Formula, Symmetry, Case, Functional, Remark, Result, measured
zinc-blende CdS, F-43m, "(110) surface, 6.2 Å film", PBE, -, ionization energy 5.83 eV, "CdS (phase not stated): ionisation energy = 6.7 eV (single crystal, (110) face, 1x1 surface)"
orthorhombic Zn2HgSe3, Imm2, -, MACE-MPA-0 (machine-learned potential), -, volume 25.9 Å³/atom, -
orthorhombic ordered FeSe0.25Te0.75, Amm2, -, PBE+D3(BJ), -, volume 19.7 Å³/atom, -
orthorhombic NbVO4, Pmma, "neutral Va_O defect (next to 1 Nb and 2 V), 24 atoms/cell", PBE, -, density of states within about 0.4 eV of the Fermi level 0.433 states/eV per atom; spin polarisation near the Fermi level 44.52 %; net spin moment of the cell 6.344 μB; largest spin moment on one atom 1.217 μB, -
2H-LiNbS2, P63/mmc, "(11-20) surface, 8.3 Å film", PBE, -, electron affinity 3.98 eV, -
fluorite-type strontium dichloride, -, "neutral V_Cl defect, 24-atom supercell, Sr-rich conditions", r²SCAN, -, formation energy 0.57 eV, -
zinc-blende SiGe, F-43m, -, AM05, -, volume 21.3 Å³/atom, -
Heusler VMn2Al, Fm-3m, "(110) surface, 8.1 Å film", LDA, doubtful, net magnetic moment 0.62 μB/atom, -